Task: estimate the ωB97X-D3(BJ) result for the oxidative addition reaction MoI<sub>4</sub> + N<sub>2</sub>H<sub>4</sub> → Mo(NH<sub>2</sub>)<sub>2</sub>I<sub>4</sub> in the gas phase.
Answer: nitrogen–nitrogen distance for the ruptured bond in the reaction product 2.85 angstrom, MBO of the cleaved N–N bond in the product 0.00, equilibrium Mo-N distance of the shorter new bond in the product 1.89 angstrom, MBO of the shorter newly formed Mo–N bond in the product 1.44, r(Mo–N) of the longer newly formed bond in the product 1.90 angstrom and molybdenum–nitrogen Mayer bond order, longer new bond in the product 1.41

Task: estimate the ωB97X-D3(BJ) result for the transition state of the gas-phase oxidative addition Ir(CH2CHCH2)(CO)3 + N2H4 → Ir(CH2CHCH2)(NH2)2(CO)3 (singlet path).
Answer: N···N distance (breaking bond) 2.03 angstrom, Mayer bond order of the breaking N-N bond 0.51, shorter forming Ir-N bond length 2.00 angstrom, MBO(Ir-N), shorter forming bond 0.77, longer incipient Ir-N bond distance 2.43 angstrom and MBO(Ir-N), longer forming bond 0.53